Calculated properties

Within ωB97M-V//r2SCAN+rVV10, MoO2Cl2/Si(100)-(2×1)-Cl (one Cl bonded to each dimer atom) (coverage 0.85 per nm², intact) (remark: not checked against measurements; at best metastable, as a reacted form is lower in r2SCAN+rVV10) is found to have an adsorption energy (negative if bound) of -0.34 eV.
Within ωB97M-V//r2SCAN+rVV10, RuO4 adsorbed on α-cristobalite SiO2(101) with 4.9 single silanols per nm² (coverage 0.61 per nm², intact) (remark: the same calculation in r2SCAN+rVV10 missed its lab check) is found to have an adsorption energy (negative if bound) of -0.42 eV.
WCl5 adsorbed on fluorinated α-Al2O3(0001), with 15.3 bridging F per nm² (coverage 0.73 per nm², intact) was studied in ωB97M-V//r2SCAN+rVV10 (remark: not checked against measurements), where its adsorption energy (negative if bound) equals -0.43 eV.
Within vdW-DF2, HCl adsorbed on Mo(110)-(2×1)-O with 0.5 ML O in threefold hollows (coverage 0.89 per nm², intact) (remark: not checked against measurements; at best metastable, as a reacted form is lower in r2SCAN+rVV10) is found to have an adsorption energy (negative if bound) of -0.28 eV.